{"formula": "tetragonal Li₂BaGeSe₄", "sg": "I4̄2m", "xc": "r2SCAN, of the electrons alone, at long wavelengths", "refractive index": 2.276, "refractive index anisotropy (Δn)": 0.003}
{"formula": "rhombohedral CaSiF₆", "sg": "R3̄", "xc": "r2SCAN, of the electrons alone, at long wavelengths", "refractive index": 1.373, "refractive index anisotropy (Δn)": 0.004}
{"formula": "Ac2MgTiO6", "sg": "P21/m", "xc": "r2SCAN, of the electrons alone, at long wavelengths", "refractive index": 2.182, "refractive index anisotropy (Δn)": 0.038}
{"formula": "tetragonal La₂O₂Se", "sg": "I4/mmm", "xc": "r2SCAN, of the electrons alone, at long wavelengths", "refractive index": 2.355, "refractive index anisotropy (Δn)": 0.130}
{"formula": "tetragonal LiScMg₂Sn₂", "sg": "P4̄m2", "xc": "r2SCAN, of the electrons alone, at long wavelengths", "refractive index": 3.770, "refractive index anisotropy (Δn)": 0.071}
{"formula": "orthorhombic LiMnO₄", "sg": "Cmcm", "xc": "r2SCAN, of the electrons alone", "refractive index": 1.894, "refractive index anisotropy (Δn)": 0.071}
{"formula": "monoclinic Ba₄O₃(O₂)", "sg": "Pm", "xc": "r2SCAN, of the electrons alone, at long wavelengths", "refractive index": 1.947, "refractive index anisotropy (Δn)": 0.064}
{"formula": "tetragonal LiCuF₄", "sg": "I4/mcm", "xc": "r2SCAN, of the electrons alone", "refractive index": 1.735, "refractive index anisotropy (Δn)": 0.133}
{"formula": "matlockite-type BaClF", "xc": "r2SCAN, of the electrons alone, at long wavelengths", "refractive index": 1.678, "refractive index anisotropy (Δn)": 0.012, "experiment": "refractive index = 1.64 (tetragonal, at 589 nm)"}
{"formula": "Ba2InSbO6", "sg": "Fm-3m", "xc": "r2SCAN, of the electrons alone, at long wavelengths", "refractive index": 2.065, "refractive index anisotropy (Δn)": 0.000}
{"formula": "alpha-Na₂S₂", "sg": "P6̄2m", "xc": "r2SCAN, of the electrons alone, at long wavelengths", "refractive index": 1.865, "refractive index anisotropy (Δn)": 0.418}
{"formula": "PtSnSe", "sg": "Pca21", "xc": "r2SCAN, of the electrons alone, at long wavelengths", "refractive index": 4.525, "refractive index anisotropy (Δn)": 0.082}
{"formula": "trigonal K₂GeF₆", "xc": "r2SCAN, of the electrons alone, at long wavelengths", "refractive index": 1.424, "refractive index anisotropy (Δn)": 0.012, "experiment": "refractive index = 1.383 (at 589 nm, middle principal value)"}
{"formula": "NaSbS2", "sg": "R-3m", "xc": "r2SCAN, of the electrons alone, at long wavelengths", "refractive index": 2.955, "refractive index anisotropy (Δn)": 0.958}
{"formula": "monoclinic FeSbS", "sg": "P2₁/c", "xc": "r2SCAN, of the electrons alone", "refractive index": 4.780, "refractive index anisotropy (Δn)": 0.082}
{"formula": "Sr4SnO6", "sg": "R-3c", "xc": "r2SCAN, of the electrons alone, at long wavelengths", "refractive index": 1.905, "refractive index anisotropy (Δn)": 0.038}